DFT results

With r2SCAN+rVV10, we obtain for KAcTe4 in P4/nbm an energy above hull of 10 meV/atom, a cohesive energy of 3.66 eV/atom, a density of 5.79 g/cm³ and a formation energy with spin-orbit coupling of -1.185 eV/atom. With r2SCAN meta-GGA, we obtain for NaTmGeO4 in Pnma an electron mass (along a) of 0.42 m_e, an electron mass (along c) of 0.45 m_e and an electron mass (along b) of 0.46 m_e. Calculations on NaSn5Br12 in C2/m, monoclinic with r2SCAN+rVV10 yield a states at Fermi level with spin-orbit coupling of 0.45 per eV per atom. With r2SCAN meta-GGA, we obtain for Zr2Ni3Zn in P63/mmc, hexagonal a reflectance (450 nm) of 59 %, a reflectance (550 nm) of 65 %, a reflectance (633 nm) of 64 % and a reflectance (650 nm) of 63 %.